DFT results

Compound	Space group	Functional	Remark	Elastic-constant Debye temperature TD [K]
ordered Ba0.25Ca0.25Sr0.5Au2	C2/m, monoclinic	PET-OMat-S (machine-learned potential)	-	124.8
BeAg2I4 (beryllium silver iodide)	I-42m, tetragonal	DFT-PBEsol	-	120.6
Na2AgNbO4 (sodium silver niobium oxide)	I-42m, tetragonal	DFT-PBEsol	-	250.4
Cu2ZnSiSSe3	Cm	PBE0	-	308.4
SrMgLaIn intermetallic	P4mm, tetragonal	DFT-HSE06	-	202.9
SrCa3Au4As4	C2/m	SevenNet-l3i5 (machine-learned potential)	-	182.3
Li7O2I3	I4/mmm, tetragonal	DFT-PBEsol	-	294.9
Ga3AlSb2P2	Cmm2	PET-OMAD-S (machine-learned potential)	-	307.8
Pd2AlSn3 intermetallic	Pn-3m, cubic	DFT-PBEsol	-	229.0
Cu2CdTiS2Se2	Fmm2, orthorhombic	DFT-PBEsol	-	220.8
Mg2Cd2S3Se	P3m1	DFT-PBEsol	-	240.5
Ga3AsS2	Immm, orthorhombic	DFT-PBEsol	-	360.0
BaMgOS	P63mc, hexagonal	DFT-HSE06	-	303.4
InGa5NPAs4	Pmm2, orthorhombic	DFT-PBEsol	-	347.1
K2LiAs	R3m	optB88-vdW	doubtful: it relaxed to a cell whose proportions differ from the given one's by over 8%	232.0
In4GaPAs4	Imm2	BEEF-vdW	-	252.1
SrMgZn2 intermetallic	R-3m, rhombohedral	DFT-HSE06	-	235.3
Ag2CuSn intermetallic	P4/mmm, tetragonal	DFT-PBEsol	-	225.8
TaAuNi2	I4/mmm	DFT-PBEsol	-	299.1
GeHfO3	R3m, rhombohedral	PET-OMAD-S+D3(BJ) (machine-learned potential)	-	355.9
ordered Sc0.5In0.5N	Cm, monoclinic	DFT-PBEsol	-	381.5
Ca2GeSiN4	I-4	DFT-PBEsol	-	582.7
LuZnPO	R-3m, rhombohedral	DFT-PBEsol	-	377.4
MoRuNi2 intermetallic	I-4m2, tetragonal	DFT-HSE06	-	475.9